First-principles data

With DFT (PBEsol), we obtain for As4Cd2GeSn (space group I-4) an atomic volume of 26.4 Å³ per atom.

With PET-OMat-S (machine-learned potential), we obtain for AsGaIn4Sb4 (space group Imm2) (at 3 GPa) a lowest zone-center optical phonon frequency (negative if imaginary) of 24.05 1/cm.

With hybrid DFT (HSE06), we obtain for AlGaIn2PSb3 (space group Cm) an electron band mass of 0.06 m_0.

Calculations on B1 CdSe (+1% biaxial strain in the (001) plane) with DFT (PBEsol) yield a density of states N(E) averaged over approximately EF ± 0.2 eV of 0.306 states/eV per atom, a mean carrier speed at the Fermi energy of 4.126 10⁵ m/s, an intraband plasma frequency ωp (isotropic average) of 2.107 eV, a free-carrier plasma energy in the ab plane of 2.029 eV, a c-axis Drude plasma frequency of 2.255 eV and a bulk resistivity × MFP, directional mean of 44.05 10⁻¹⁶ Ω m².

With DFT (r2SCAN), we obtain for AlK3P2 (space group Ibam) (remark: doubtful) a static relative permittivity of 10.1.

Calculations on Mg2Hf2AsP3 (space group Pm) with MACE-MPA-0 (machine-learned potential) yield an atomic volume of 19.1 Å³ per atom.

Calculations on CsP4RbV2 (space group F-43m) with DFT (r2SCAN) yield a density of states N(E) averaged over approximately EF ± 0.2 eV of 0.442 states/eV per atom.

With DFT (r2SCAN), we obtain for Ag2BaS2Se2Sn (space group C2) (-1% biaxial strain in the (001) plane) an atomic volume of 26.7 Å³ per atom.

Calculations on AlAsSeSn (space group P3m1) with HSE06+D3 yield a density ρ of 4.516 g cm⁻³, a mean NN distance of 2.538 angstrom, a lattice parameter a of 3.917 angstrom, a lattice constant c of 8.293 angstrom and a mean distance d_avg of the 4 nearest atoms from the Sn site of 2.609 angstrom.

Calculations on Ta3Mo4 (space group R3m) with DFT (PBEsol) yield an incompressibility of 251 GPa.

Calculations on La2NSn (space group R-3m) (on the lattice of Y2SnN) with hybrid DFT (HSE06) yield a calculated band gap Eg of 0.00 eV.

With hybrid DFT (HSE06), we obtain for BaGeIr (space group P4/nmm) (+3% biaxial strain in the (001) plane) (remark: doubtful: it relaxed to a cell whose proportions differ from the given one's by over 8%) an atomic volume of 30.4 Å³ per atom.